Q: What does HSE06 give for a tungsten substitutional on hafnium paired with a hydrogen interstitial in m-HfO₂ (charge 0, spin 1/2, about C1 symmetry, nucleus: Hf with 7 O at 2.06 to 2.25 Å, 3.5 Å from the atom with the most spin) (remark: hardly checked against measurements for such a metal; the isotropic part lacks core polarization)?
A: The smallest-magnitude principal value of the ¹⁷⁷Hf hyperfine tensor is 8.15 MHz, the hafnium-177 hyperfine interaction tensor eigenvalue with the middle absolute value is 8.75 MHz and the largest-magnitude principal value of the ¹⁷⁷Hf hyperfine tensor is 9.08 MHz.